First-principles data

a calculation of effective masses (r²SCAN on HSE06's structure, without spin-orbit coupling) predicts that KSi2N3 (#36) has a hole effective mass in the lightest direction of 0.53 m_e, a hole effective mass in the heaviest direction of 2.55 m_e, an energy separation between the highest and second-highest valence bands at the VBM k-point of 0.47 eV, a smallest vertical gap to the next band up among states near the conduction band edge of 0.00 eV and a smallest energy separation to the next band among states near the valence band maximum of 0.39 eV.
r2SCAN meta-GGA predicts that InScS2 (#166) has a hole effective mass in the lightest direction of 0.14 m_e, a hole effective mass in the heaviest direction of 0.67 m_e, an energy separation between the highest and second-highest valence bands at the VBM k-point of 1.51 eV, a smallest vertical gap to the next band up among states near the conduction band edge of 0.26 eV and a minimum vertical separation between the two highest valence bands near the VBM (r2SCAN) of 1.41 eV.
a calculation of effective masses (r²SCAN on HSE06+D3's structure, without spin-orbit coupling) predicts that ScCuSe2 (#156) has a hole effective mass in the lightest direction of 0.50 m_e, a hole effective mass in the heaviest direction of 0.67 m_e, an energy separation between the highest and second-highest valence bands at the VBM k-point of 0.00 eV, a smallest vertical gap to the next band up among states near the conduction band edge of 1.35 eV, a smallest energy separation to the next band among states near the valence band maximum of 0.00 eV and a mean m* of the heavier charge carrier (r²SCAN) of 0.77 m_e.
a calculation of effective masses (r²SCAN on HSE06's structure, without spin-orbit coupling) predicts that lithium metastannate (Li2SnO3) (#15) has a hole effective mass in the lightest direction of 1.28 m_e, a hole effective mass in the heaviest direction of 10.62 m_e, an energy separation between the highest and second-highest valence bands at the VBM k-point of 0.25 eV, a smallest vertical gap to the next band up among states near the conduction band edge of 3.86 eV and a smallest energy separation to the next band among states near the valence band maximum of 0.09 eV.
a calculation of effective masses (r²SCAN on HSE06's structure, without spin-orbit coupling) predicts that TlInB2O6 (#148) has a hole effective mass in the lightest direction of 1.31 m_e, a hole effective mass in the heaviest direction of 3.10 m_e, an energy separation between the highest and second-highest valence bands at the VBM k-point of 0.69 eV, a r2SCAN minimum direct CB1–CB2 splitting near the CBM of 3.81 eV and a smallest energy separation to the next band among states near the valence band maximum of 0.35 eV.
r2SCAN meta-GGA predicts that Ga2CuSi2As5 (#5) has a hole effective mass in the lightest direction of 0.13 m_e, a hole effective mass in the heaviest direction of 1.77 m_e, a valence-band DOS effective mass of 0.47 m_e, an energy separation between the highest and second-highest valence bands at the VBM k-point of 0.20 eV, a smallest energy separation to the next band among states near the valence band maximum of 0.14 eV and a magnitude of the exchange splitting of the valence band edge of 0.00 eV.
a calculation of effective masses (r²SCAN on HSE06's structure, without spin-orbit coupling) predicts that CuHgAlSe3 (Cm) has a hole effective mass in the lightest direction of 0.25 m_e, a hole effective mass in the heaviest direction of 26.62 m_e, an energy separation between the highest and second-highest valence bands at the VBM k-point of 0.37 eV, a smallest vertical gap to the next band up among states near the conduction band edge of 1.92 eV, a smallest energy separation to the next band among states near the valence band maximum of 0.30 eV and a mean m* of the heavier charge carrier (r²SCAN) of 0.65 m_e.
a calculation of effective masses (r²SCAN on HSE06+D3's structure, without spin-orbit coupling) gives BiSI (Pnma) a hole effective mass in the lightest direction of 0.65 m_e, a hole effective mass in the heaviest direction of 1.59 m_e, an energy separation between the highest and second-highest valence bands at the VBM k-point of 0.06 eV, a smallest vertical gap to the next band up among states near the conduction band edge of 0.00 eV, a smallest energy separation to the next band among states near the valence band maximum of 0.00 eV and a mean m* of the heavier charge carrier (r²SCAN) of 0.93 m_e.
a calculation of effective masses (r²SCAN on HSE06+D3's structure, without spin-orbit coupling) gives CuSe2Br (#14) a hole effective mass in the lightest direction of 0.81 m_e, a hole effective mass in the heaviest direction of 5.22 m_e, an energy separation between the highest and second-highest valence bands at the VBM k-point of 0.12 eV, a smallest vertical gap to the next band up among states near the conduction band edge of 0.00 eV and a smallest energy separation to the next band among states near the valence band maximum of 0.00 eV.
a calculation of effective masses (r²SCAN on HSE06's structure, without spin-orbit coupling) gives CuRbO (#62) a hole effective mass in the lightest direction of 0.34 m_e, a hole effective mass in the heaviest direction of 43.19 m_e, an energy separation between the highest and second-highest valence bands at the VBM k-point of 0.05 eV, a smallest vertical gap to the next band up among states near the conduction band edge of 0.07 eV and a smallest energy separation to the next band among states near the valence band maximum of 0.00 eV.
a calculation of effective masses (r²SCAN on HSE06's structure, without spin-orbit coupling) predicts that Ba2LuAsO6 (Fm-3m) has a hole effective mass in the lightest direction of 2.64 m_e, a hole effective mass in the heaviest direction of 2.64 m_e, an energy separation between the highest and second-highest valence bands at the VBM k-point of 0.00 eV, a smallest vertical gap to the next band up among states near the conduction band edge of 1.41 eV, a smallest energy separation to the next band among states near the valence band maximum of 0.00 eV and a magnitude of the exchange splitting of the conduction band edge of 0.00 eV.
a calculation of effective masses (r²SCAN on HSE06's structure, without spin-orbit coupling) predicts that SrTl2O2 (#164) has a hole effective mass in the lightest direction of 0.90 m_e, a hole effective mass in the heaviest direction of 2.13 m_e, an energy separation between the highest and second-highest valence bands at the VBM k-point of 0.87 eV, a smallest vertical gap to the next band up among states near the conduction band edge of 3.06 eV and a smallest energy separation to the next band among states near the valence band maximum of 0.46 eV.